When hcp rhodium metal(0001) surface (P63/mmc) (thickness t = 4.4 Å) is calculated with PBE, the surface energy is 1.93 J/m2. We ran MACE-MPA-0 (machine-learned potential) on the (100) surface of CsO3Cl (Pmn21) (9.8 Å film) and found that its surface energy is 0.22 J/m2. When monoclinic magnesium tungstate(010) surface (thickness t = 17.3 Å) is calculated with MACE-MPA-0 (machine-learned potential), the surface energy is 0.62 J/m2. We ran PBEsol on scandium niobate(001) surface (I41/a) (thickness t = 5.3 Å) (remark: doubtful: it includes the strain energy of another functional's geometry) and found that its surface energy is 0.79 J/m2. When CoFe2(010) surface (Fmmm) (thickness t = 4.0 Å) is calculated with PET-OMat-S (machine-learned potential), the surface energy is 2.38 J/m2. When ordered Sc0.5Al0.5N(10-10) surface (R-3m) (thickness t = 5.3 Å) is calculated with PET-MAD-S 1.6 (machine-learned potential), the surface energy is 2.78 J/m2. When the (10-10) surface of wurtzite ZnSe (P63mc) (10.4 Å film) is calculated with MACE-MPA-0 (machine-learned potential), the surface energy is 0.29 J/m2. Experimentally, ZnSe (F-43m) has a surface energy of 0.6 J/m² ((110) face, fracture energy, fracture experiments). When Cu3Se2(100) surface (P-421m) (thickness t = 12.5 Å) is calculated with PBEsol, the surface energy is 1.15 J/m2. We ran MACE-MPA-0 (machine-learned potential) on α-cristobalite silica(100) surface (thickness t = 5.0 Å) and found that its surface energy is 0.66 J/m2. In the lab, SiO2 (amorphous) shows a mean surface energy of 0.26 J/m² (296 K, total surface energy, anhydrous, heat of solution). We ran PBEsol on ε-nickel nitride(11-20) surface (thickness t = 9.2 Å) (remark: doubtful: it includes the strain energy of another functional's geometry) and found that its surface energy is 2.38 J/m2. We ran MACE-MPA-0 (machine-learned potential) on the (11-20) surface of CdZnNCl (R3m) (5.2 Å film) and found that its surface energy is 0.41 J/m2. We ran optB86b-vdW on chalcopyrite zinc germanium arsenide(110) surface (I-42d) (thickness t = 6.1 Å) (remark: doubtful: it includes the strain energy of another functional's geometry) and found that its surface energy is 0.78 J/m2. We ran RPBE on TaSiC2(11-20) surface (P63mc) (thickness t = 4.8 Å) (remark: doubtful: it includes the strain energy of another functional's geometry) and found that its surface energy is 1.72 J/m2. We ran PBEsol on the (010) surface of Hf2Zr3C2N3 (Immm) (6.8 Å film) and found that its surface energy is 1.72 J/m2. When ThCr2Si2-type Pd2BaAs2(100) surface (thickness t = 8.9 Å) is calculated with PET-OMat-S (machine-learned potential), the surface energy is 0.51 J/m2. We ran PBE on AlInAsSb(11-20) surface (P3m1) (thickness t = 4.3 Å) (remark: doubtful: it includes the strain energy of another functional's geometry) and found that its surface energy is 0.33 J/m2.